Simulation summary

At the r2SCAN level, Sb₃Sn₃Y₁₀ in P6̄2m shows a shear modulus μ of 44.8 GPa, a tensile modulus of 110 GPa, a Poisson's ratio σ of 0.23, a theoretical density of 5.94 g/cm^3, a bulk modulus of 67.3 GPa and a universal elastic anisotropy index of 0.06.

According to r2SCAN, AlMoNbTi in P4mm has an interband ε2 averaged over 800–2500 nm of 45.

According to r2SCAN, RuRh2Al3 in P4/mmm has a bulk elastic modulus of 217 GPa.

At the r2SCAN level, Ti4SbAs2P in P-3m1 shows a Ti-3d N(EF) per eV per Ti atom of 1.07, a Sb-5s N(EF) per eV per Sb atom of 0.004, a Sb-5p N(EF) per eV per Sb atom of 0.11, an As-4s N(EF) per eV per As atom of 0.006, an As-4p N(EF) per eV per As atom of 0.062 and a P-3p N(EF) per eV per P atom of 0.043.

At the r2SCAN level, Al₅HfMg₂ in I4/mmm shows a 5d orbital population per Hf atom (occupied states) of 3.5, a DOS-weighted average of E − EF over occupied Hf 5d states of -2.58 eV, a 3p orbital population per Al atom (occupied states) of 2.4 and a DOS-weighted average of E − EF over occupied Al 3p states of -3.58 eV.

At the r²SCAN+rVV10 level, Br₉Cs₃GeMg₂ in P3̄m1 shows a ΔHf of -1.65 eV/atom.

At the r²SCAN+U level, BaLaCoO4 in P212121 shows a mean Bader charge on barium atoms of 1.56 e, a mean Bader charge on lanthanum atoms of 2.14 e, a mean Bader charge on cobalt atoms of 1.55 e and a mean Bader charge on oxygen atoms of -1.31 e.

At the r2SCAN level, Ta15Nb in Cmmm shows a L* (CIELAB colour) of 68, a CIE 1976 a* coordinate of 13, a colour coordinate b* of -3 and a CIELAB chroma C* of 14.

At the r2SCAN level, Mn3PdS6 in R-3 shows a net spin moment of 0.00 μ_B/atom.

At the r²SCAN+rVV10 level, C₄H₂CdN₂O₂ in C2/c shows an electron effective mass at 6° from [101] of 5.2 m_0, a conduction-band effective mass along b of 16 m_0 and an electron effective mass at 21° from [101̄] of 26 m_0.

At the r2SCAN level, Al₃CuHfRh₂Zr₂ in Amm2 shows a mean Bader basin volume V_Bader of Hf of 14.1 Å³, a mean Bader basin volume V_Bader of Zr of 14.1 Å³, a mean Bader basin volume V_Bader of Rh of 25.2 Å³, a mean Bader basin volume V_Bader of Cu of 23.7 Å³ and a mean Bader basin volume V_Bader of Al of 11.7 Å³.

According to r2SCAN, F₆Fr₂GaNa in R3̄m has a me* of 0.42 m_0.

At the r²SCAN+rVV10 level, Ba₄S₃Se in P2/m shows a hole mass parallel to the c-axis of 0.24 m_0, a hole effective mass along the b axis of 1.6 m_0 and a hole eff. mass (a direction) of 2.0 m_0.

According to r2SCAN, AuS₃ScSr in Pnma has an average volume per atom of 21.7 Å^3/atom.

According to r2SCAN, sodium trimetaphosphate (NaO₃P) has a convex hull distance ΔE_hull of 6 meV atom⁻¹, an E_coh of 5.00 eV/atom and a theoretical density of 2.54 g/cm^3. In experiments on NaO3P (Pnma), the density is 2.49 g/cm³.

At the r2SCAN level, Co₃SiZr₃ in C2/m shows a ΔHf of -0.41 eV/atom.